Calculated properties

The reaction Cu(acac)2 → Cu(acac)* + acac* (dissociative adsorption) on uncovered Al(111) surface (surface cell area 1.10 nm²) was studied in r²SCAN+rVV10 (remark: crowded by its periodic images; the saddle covers only a later part of the step), where its ZPVE correction to the barrier height, referenced to the path's starting point equals -0.01 eV and its ΔE_ZPE of the TS with respect to the separated reactants equals -0.04 eV. Within r²SCAN+rVV10, the reaction B-O-H* + Sn(NMe2)4 → B-O-Sn(NMe2)3* + HNMe2 (next cycle's ligand exchange; following O-H* + BCl3 → O-BCl2* + HCl and then O-BCl2* + H2O → O-BCl(OH)* + HCl and then O-BCl(OH)* + H2O → O-B(OH)2* + HCl; the grafted B is bonded to one O of the surface) on α-cristobalite SiO2(101) surface with 4.9 single silanol groups/nm² (1.63 nm² surface cell) is found to have a ZPE contribution to Ea (from the adsorbed state) of -0.09 eV, a change in zero-point energy from the separated reactants to the transition state of -0.07 eV, a ZPE correction to E_ads (before reaction) of 0.01 eV and a zero-point energy correction to the reaction energy (separated reactants to separated products) of -0.03 eV. The reaction O-SiH(NMe2)2* + H2O → O-SiH(NMe2)(OH)* + HNMe2 (co-reactant's ligand exchange; following O-H* + SiH(NMe2)3 → O-SiH(NMe2)2* + HNMe2; the grafted Si is bonded to one O of the surface) on hydroxylated α-Al2O3(0001) slab carrying 15.3 bridging OH groups per square nanometre (1.37 nm² surface cell) was studied in r²SCAN+rVV10, where its ZPE contribution to Ea (from the adsorbed state) equals -0.02 eV, its change in zero-point energy from the separated reactants to the transition state equals 0.06 eV, its ZPE correction to E_ads (before reaction) equals 0.08 eV and its zero-point energy correction to the reaction energy (separated reactants to separated products) equals 0.10 eV. The etch step Br2(g) → Br (on a further Ge and a further Ge) + Br (on a further H), with the surface's Ge-Ge and Ge-H parted, which frees HBr (the first reaction of Br2 near the Ge-Ge back bond of (*Ge)(*GeH)2GeH) on H-terminated Ge(110) (one H per surface Ge atom) (1.36 nm² supercell) was studied in r²SCAN+rVV10, where its zero-point vibrational energy (ZPVE) correction to the barrier height from the adsorbed state equals 0.00 eV, its ΔE_ZPE of the transition state vs. separated reactants equals 0.01 eV, its ZPE correction to E_ads (before reaction) equals 0.01 eV and its ΔE_ZPE for forming the product from the separated reactants equals 0.02 eV. The etch step *PdF + *F → PdF2(g) (the Pd is an adatom, and takes F from the terrace) on Pd(111) with 1.0 F per nm² on its terrace (1.05 nm² cell) was studied in r²SCAN+rVV10 (remark: r2SCAN+rVV10's magnetism here may be an artefact; the saddle may be that of another motion), where its ZPE(TS) − ZPE(IS) equals -0.01 eV. The reaction AsH2C(CH3)3(g) → AsHC(CH3)3* + H* (dissociative adsorption; AsHC(CH3)3 goes to the Ga atom and H to the P atom) at the two atoms of one dimer (bare Ga and bare P) on clean GaP(001)-2×4 with mixed dimers (2.36 nm² surface cell) was studied in r²SCAN+rVV10, where its ZPE contribution to Ea (from the adsorbed state) equals -0.10 eV, its change in zero-point energy from the separated reactants to the transition state equals -0.08 eV, its ZPE correction to E_ads (before reaction) equals 0.02 eV and its ZPE(product) − ZPE(separated reactants) equals 0.01 eV. Within r²SCAN+rVV10, the etch step (*Ge)2(*SiH)Ge• + CH3Cl(g) → (*Ge)2(*SiH)GeCl + CH3(g) (the dangling bond taking Cl from CH3Cl) on Si0.5Ge0.5(100)-(2×1), with one H on each dimer atom (1.22 nm² cell) (remark: one random arrangement of the alloy) is found to have a zero-point vibrational energy (ZPVE) correction to the barrier height from the adsorbed state of -0.08 eV, a ΔE_ZPE of the transition state vs. separated reactants of -0.07 eV, a ZPE correction to E_ads (before reaction) of 0.01 eV and a zero-point energy correction to the reaction energy from separated reactants to separated products of -0.18 eV. Within r²SCAN+rVV10, the reaction H2(g) + Cl* → H* + HCl(g) (exchange with a surface group; the two bonds swap partners) at a surface Si atom on otherwise H-covered 3C-SiC(001)-2×1 (a neighbouring Si bears H, 1.52 nm² cell) is found to have a ZPE(TS) − ZPE(adsorbed state) of 0.07 eV, a ΔE_ZPE of the TS with respect to the separated reactants of 0.11 eV, a ΔZPE_ads before reaction of 0.04 eV and a zero-point energy correction to the reaction energy from the separated reactants to the separated products of 0.09 eV. Within r²SCAN+rVV10, the etch step (*O)2Si(OH)2 + H2O(g) → (*O)Si(OH)3 + *OH (H2O breaking the Si-O back bond, with a neighbouring group of the surface as the proton's relay; once the site has reacted with 1 H2O) on amorphous Si2N2O with NH2, OH and NH surface densities of 1.7, 3.4 and 3.4 nm⁻², respectively (initial coordination shell of the reacting Si: 4 O at 1.60, 1.63, 1.63 and 1.63 Å, scissile bond 1.63 Å, supercell area 1.18 nm²) (remark: one patch of a glass that a learned potential made; one site of one small amorphous model; the surface is metastable, as it has a lower form) is found to have a zero-point vibrational energy (ZPVE) correction to the barrier height from the adsorbed state of -0.12 eV, a ΔE_ZPE of the transition state vs. separated reactants of 0.00 eV and a ZPE correction to E_ads (before reaction) of 0.12 eV. The reaction O-H* + WF6 → O-WF5* + HF (first ligand exchange) on (-111) surface of monoclinic ZrO2, hydroxylated with 2.3 terminal and 2.3 bridging OH plus 2.3 H2O per nm² (1.33 nm² surface cell) was studied in r²SCAN+rVV10 (remark: the saddle covers only a later part of the step), where its ZPE contribution to Ea (from the adsorbed state) equals -0.10 eV and its change in zero-point energy from the separated reactants to the transition state equals 0.00 eV. The etch step (*As)2(*AsH)GaCl → the surface without it + GaCl(g) (GaCl leaving; once the site has reacted with 1 HCl) on bare GaAs(110) (1.35 nm² cell) was studied in r²SCAN+rVV10 (remark: a structure isn't fully relaxed; it's only for a move to another site; the saddle may be that of another motion), where its ΔE_ZPE‡ equals -0.06 eV. The reaction N-Ta(NMe2)4* + N → N-Ta(NMe2)3(NMeCH2)* + NH (hydrogen abstraction by a radical; following N-H* + Ta(NMe2)5 → N-Ta(NMe2)4* + HNMe2; the grafted Ta is bonded to one N of the surface) on θ-TaN(0001) terminated by a full layer of NH at the sites of the next N layer (surface cell area 0.89 nm²) was studied in r²SCAN+rVV10, where its ZPE(TS) − ZPE(adsorbed state) equals -0.18 eV. The reaction Sn(NMe2)4 → Sn(NMe2)3* + NMe2* (dissociative adsorption) on adsorbate-free monoclinic HfO2(-111) (surface cell area 1.31 nm²) was studied in r²SCAN+rVV10 (remark: crowded by its periodic images; the saddle covers only a later part of the step), where its ZPE(TS) − ZPE(adsorbed state) equals -0.03 eV and its ΔE_ZPE of the TS with respect to the separated reactants equals -0.03 eV. Within r²SCAN+rVV10, the etch step (*N)2(*NH)ZrF + HF(g) → (*N)2ZrF2···*NH2 (HF adding across the Zr-N back bond (to *NH); Zr in place of the reacting Si atom; the site also has a dative bond to *NH) on β-Si3N4(0001) with surface group densities of 6.0 nm⁻² for NH2 and 6.0 nm⁻² for NH (1.50 nm² supercell) is found to have a zero-point vibrational energy (ZPVE) correction to the barrier height from the adsorbed state of 0.02 eV, a ΔE_ZPE of the transition state vs. separated reactants of 0.06 eV, a ZPE correction to E_ads (before reaction) of 0.04 eV and a ΔE_ZPE for forming the product from the separated reactants of 0.16 eV. Within r²SCAN+rVV10, the reaction OH* + H* → O* + H2(g) (elimination from an adsorbed fragment; the group's H leaves with the other site's H, and its O atom bonds to that site) at two bonded surface atoms (Ga-OH and N-H) on otherwise uncovered (10-10) surface of GaN (surface cell area 1.32 nm²) is found to have an E_ZPE(TS) − E_ZPE(initial state) of -0.25 eV and a change in zero-point energy on reaction to the separated products of -0.33 eV. Within r²SCAN+rVV10, the reaction AsH2C(CH3)3(g) + CH3* → AsHC(CH3)3* + CH4(g) (exchange with a surface group; the molecule's H atom bonds to the surface group's C atom, and the rest of the molecule stays on the surface) at a surface In atom on otherwise uncovered (110) surface of InSb (with an H-terminated Sb neighbour, 1.80 nm² supercell) is found to have a ZPE(TS) − ZPE(adsorbed state) of -0.08 eV, a ΔE_ZPE of the TS with respect to the separated reactants of -0.07 eV, a ΔZPE_ads before reaction of 0.01 eV and a zero-point energy correction to the reaction energy from the separated reactants to the separated products of 0.04 eV.